(100)-oriented Al2Nb3 surface in #127 | r²SCAN | workfunction: 3.93 eV
(112)-oriented SnZn2Hf surface in #123 | r²SCAN | workfunction: 4.12 eV
(110)-oriented Cr2Zr surface in #63 | r²SCAN | workfunction: 3.91 eV
(10-14)-oriented GaFe6 surface in #166 | r²SCAN | workfunction: 4.11 eV
Lu6Ni2Ga in Immm, (110) surface, no spin | r²SCAN | workfunction: 3.67 eV
(100)-oriented Zn5V4 surface in #139 | r²SCAN | workfunction: 3.59 eV
(310)-oriented Co4Fe surface in #87 | r²SCAN | workfunction: 4.82 eV
(101)-oriented PdCaSb surface in #62 | r²SCAN+rVV10 | workfunction: 3.16 eV
(110)-oriented RuPS surface in #198 | r²SCAN+rVV10 | workfunction: 5.09 eV
half-Heusler YNiBi in F-43m, (100) surface, no spin | PBEsol | workfunction: 3.48 eV
TiPt2 in Immm, (013) surface | r²SCAN | workfunction: 4.82 eV
(112)-oriented Al4CuMn3 surface in #47 | r²SCAN | workfunction: 4.60 eV
LiPrSb in P4/nmm, (001) surface | r²SCAN | workfunction: 2.89 eV
(10-15)-oriented hexagonal NiMg2 surface, NM calculation | r²SCAN | workfunction: 3.80 eV
(10-1)-oriented CuCo2Fe8 surface in #12 | r²SCAN | workfunction: 4.55 eV
(210)-oriented InMoZr2 surface in #225 | r²SCAN | workfunction: 3.85 eV
(0001)-oriented In2Pt3 surface in #194 | r²SCAN | workfunction: 4.78 eV
(111)-oriented OsCe3Si surface in #69 | r²SCAN | workfunction: 2.66 eV
Cu2SnTe2S in Cmc21, (310) surface | r²SCAN | workfunction: 5.01 eV
(100)-oriented Ga2Fe5Si surface in #139 | r²SCAN | workfunction: 4.56 eV
(100)-oriented Pb13Ir4Sr3 surface in #223 | r²SCAN | workfunction: 3.44 eV
ScFeGe in P-62m, (10-10) surface | r²SCAN | workfunction: 3.14 eV
(510)-oriented Co7Fe3 surface in #12 | r²SCAN | workfunction: 4.85 eV
(100)-oriented W3O8 surface in #65 | r²SCAN | workfunction: 5.55 eV